1. Li<sub>2</sub>OHI (space group No. 62): DFT-r2SCAN highest infrared-active longitudinal optical mode frequency 3700 1/cm
2. α-SrCN<sub>2</sub> (space group No. 62): DFT-r2SCAN static dielectric constant κ 7
3. fluorite-type RaF<sub>2</sub>: DFT-r2SCAN high-frequency dielectric constant 2.29, lattice contribution to the static dielectric constant 5.46, refractive index 1.51, optical birefringence 0.000, below-bandgap Fresnel reflectance 0.042, electronic part of the polarisability (α<sub>el</sub>) 4.70 Å³ per formula unit
4. LuHCl (space group No. 166), p-type conduction: r2SCAN + SOC (remark: The undoped crystal's own electrons and holes change the coefficient by 10 μV/K or more up to 10²⁰ per cm³ at 300 K, up to 10²⁰ at 600 K and up to 10²⁰ at 900 K, and the second set's often at heavier doping and lower temperature too. Those values, of which some even have their sign reversed, hang on the overlap, and on giving electrons and holes the same relaxation time. r2SCAN can close a real gap. HSE06 gives these bands no gap) thermopower at 900 K for a doping level of 1e+18 cm⁻³ -35 μV K⁻¹, thermopower at 900 K for a doping level of 1e+19 cm⁻³ -35 μV K⁻¹, thermopower at 900 K for a doping level of 1e+20 cm⁻³ -32 μV K⁻¹, thermopower at 900 K for a doping level of 1e+21 cm⁻³ 12 μV K⁻¹